formula & case & method & remark & result \\
\hline
an adlayer of iPr-amd on Al-terminated Ni2Al3(10-11) & 1.93 nm² cell, iPr-amd: N,N'-diisopropylacetamidinate & rev-vdW-DF2 & not checked against measurements; a forced packing, past saturation & ΔE_f per adsorbate at θ = 2.6 nm⁻² (ref. CH4(g), NH3(g), H2(g)) 5.88 eV \\
CH3CH(CH2)CH3 adlayer on Al-terminated NiAl(100) & simulation cell of 1.0 nm² in the surface plane & r2SCAN+rVV10//rev-vdW-DF2 & not checked against measurements & E_f per adsorbate at 1.0 nm⁻² (average, referenced to CH4(g) and H2(g)) 1.72 eV; E_f per adsorbate at 2.0 nm⁻² (average, referenced to CH4(g) and H2(g)) 1.74 eV; E_f per adsorbate at 3.0 nm⁻² (average, referenced to CH4(g) and H2(g)) 1.73 eV; E_f per adsorbate at 4.0 nm⁻² (average, referenced to CH4(g) and H2(g)) 1.75 eV; E_f per adsorbate at 5.0 nm⁻² (average, referenced to CH4(g) and H2(g)) 2.10 eV \\
an adlayer of CN on Al/Cu-terminated θ-CuAl2(101) & 1.41 nm² cell & optB88-vdW//rev-vdW-DF2 & not checked against measurements; the surface itself rearranges; lies above a mixture of thinner and denser layers in rev-vdW-DF2 & ΔE_f per adsorbate at θ = 2.8 nm⁻² (ref. CH4(g), NH3(g), H2(g)) 2.24 eV \\
adsorbed HCOO on the (100) surface of iridium & simulation cell of 1.19 nm² in the surface plane & RPBE//rev-vdW-DF2 & at best metastable in rev-vdW-DF2; a forced packing, past saturation & ΔE_f per adsorbate at θ = 11.8 nm⁻² (ref. H2O(g), CH4(g), H2(g)) 3.56 eV \\
atomic C adlayer on Rh(100) & simulation cell of 1.16 nm² in the surface plane & optB88-vdW//rev-vdW-DF2 & the surface itself rearranges & E_f per adsorbate at 15.5 nm⁻² (average, referenced to CH4(g) and H2(g)) 1.55 eV \\